Computed values

Within SCAN, MgCuGa [I4mm] is found to have a mean density of states in a window of roughly ±0.2 eV centred on E_F of 0.282 states/eV per atom and a ⟨v_F⟩ of 10.63 10⁵ m/s.

Zr2TaSiC4 [P3m1, #156] (at 4.5 GPa) was studied in GGA-PBEsol, where its mean density of states in a window of roughly ±0.2 eV centred on E_F equals 0.441 states/eV per atom.

Within HISS, BiAg3Se4 [C2/m, #12] is found to have a mean density of states in a window of roughly ±0.2 eV centred on E_F of 0.261 states/eV per atom.

Within HSE06, Ga3AsSb2 [P3m1, #156] is found to have a mean density of states in a window of roughly ±0.2 eV centred on E_F of 0.018 states/eV per atom.

La6Cd3In [Pmm2] was studied in r²SCAN (remark: doubtful), where its mean density of states in a window of roughly ±0.2 eV centred on E_F equals 1.083 states/eV per atom.

Al2In2N3As [Pm, #6] (-2% biaxial strain in the (001) plane) was studied in HSE06, where its mean density of states in a window of roughly ±0.2 eV centred on E_F equals 0.084 states/eV per atom, its energy difference ΔE with respect to the unstrained lattice equals 8.290 meV per atom and its average in-plane normal stress (+ tensile, − compressive) equals -4.534 GPa.

Within r²SCAN, NbSiP [P4/nmm, #129] (+1.5% shear strain between [001] and [110]) is found to have a mean density of states in a window of roughly ±0.2 eV centred on E_F of 0.206 states/eV per atom, an energy difference ΔE with respect to the unstrained lattice of 0.067 meV per atom and a shearing stress of 0.370 GPa.

LiPt2Y [I4/mmm, #139] (on the lattice of YPt2Cu) was studied in GGA-PBEsol, where its mean density of states in a window of roughly ±0.2 eV centred on E_F equals 0.560 states/eV per atom, its ⟨v_F⟩ equals 4.975 10⁵ m/s, its direction-averaged Drude plasma frequency equals 5.282 eV, its free-carrier plasma energy in the ab plane equals 5.398 eV, its intraband plasma energy for polarisation parallel to the c axis equals 5.044 eV and its mean ρ_0 × λ over crystal directions equals 10.43 10⁻¹⁶ Ω m².

Within HISS, Ag2PtZr [Cmcm, #63] is found to have a mean density of states in a window of roughly ±0.2 eV centred on E_F of 0.412 states/eV per atom.

Within LDA, Sn3Pb6Si [R3m] is found to have a mean density of states in a window of roughly ±0.2 eV centred on E_F of 0.234 states/eV per atom.

Within MGGAC, CuAgLaSr [F-43m, #216] (on the lattice of CaLaAgCu) is found to have a mean density of states in a window of roughly ±0.2 eV centred on E_F of 0.707 states/eV per atom and a ⟨v_F⟩ of 4.350 10⁵ m/s.

CuMoTi [P4/nmm, #129] was studied in HSE06, where its mean density of states in a window of roughly ±0.2 eV centred on E_F equals 0.372 states/eV per atom, its polycrystalline shear modulus in the Voigt-Reuss-Hill approximation equals 90.39 GPa, its Young's modulus E in the Hill approximation equals 232.4 GPa, its elastic stiffness c11 equals 319.2 GPa, its elastic stiffness c12 equals 130.2 GPa and its elastic stiffness c13 equals 107.6 GPa.

Ga3La2Sr [P4/mmm, #123] was studied in r²SCAN, where its mean density of states in a window of roughly ±0.2 eV centred on E_F equals 0.551 states/eV per atom.

Within GFN1-xTB (tight binding), Ge7Sn [Cm, #8] is found to have a mean density of states in a window of roughly ±0.2 eV centred on E_F of 0.026 states/eV per atom.

Within AM05+U, Au5Sc [F-43m, #216] (on the lattice of YAu5) is found to have a mean density of states in a window of roughly ±0.2 eV centred on E_F of 0.588 states/eV per atom.

Within optB88-vdW, AuSrBaGe [R3m, #160] (on the lattice of BaSrCuGe) is found to have a mean density of states in a window of roughly ±0.2 eV centred on E_F of 0.735 states/eV per atom and a ⟨v_F⟩ of 3.251 10⁵ m/s.

Within r²SCAN, Sn2Ni2ScLa [P-3m1, #164] is found to have a mean density of states in a window of roughly ±0.2 eV centred on E_F of 0.428 states/eV per atom, a direction-averaged Drude plasma frequency of 3.625 eV, a free-carrier plasma energy in the ab plane of 3.726 eV, an intraband plasma energy for polarisation parallel to the c axis of 3.412 eV, a mean ρ_0 × λ over crystal directions of 19.42 10⁻¹⁶ Ω m² and an ab-plane ρ × λ of 18.61 10⁻¹⁶ Ω m².

Within GGA-PBEsol, AgAuZr2 [I4/mmm, #139] is found to have a mean density of states in a window of roughly ±0.2 eV centred on E_F of 0.992 states/eV per atom, a ⟨v_F⟩ of 5.164 10⁵ m/s, a polycrystalline shear modulus in the Voigt-Reuss-Hill approximation of 39.17 GPa, a Young's modulus E in the Hill approximation of 106.8 GPa, an elastic stiffness c11 of 155.5 GPa and an elastic stiffness c12 of 101.6 GPa.

Within MS-PBEl, Cu2CdPbS2Se2 [C2] (on the lattice of Cu2CdGeS2Se2) is found to have a mean density of states in a window of roughly ±0.2 eV centred on E_F of 0.111 states/eV per atom.

Within HSE06, WTa [P21/m, #11] is found to have a mean density of states in a window of roughly ±0.2 eV centred on E_F of 0.658 states/eV per atom and a ⟨v_F⟩ of 5.856 10⁵ m/s.

Within HSE06, TaNb2W3 [Amm2] is found to have a mean density of states in a window of roughly ±0.2 eV centred on E_F of 0.598 states/eV per atom.

Within LDA, GeNb3C3Sn [Pmm2, #25] is found to have a mean density of states in a window of roughly ±0.2 eV centred on E_F of 0.508 states/eV per atom.

Within OFR2, VIr3 [Pm-3m] is found to have a mean density of states in a window of roughly ±0.2 eV centred on E_F of 0.519 states/eV per atom and a ⟨v_F⟩ of 4.945 10⁵ m/s.

Within LDA, V2Cu [Fmmm] (on the lattice of V2Pd) is found to have a mean density of states in a window of roughly ±0.2 eV centred on E_F of 1.011 states/eV per atom and a ⟨v_F⟩ of 2.909 10⁵ m/s.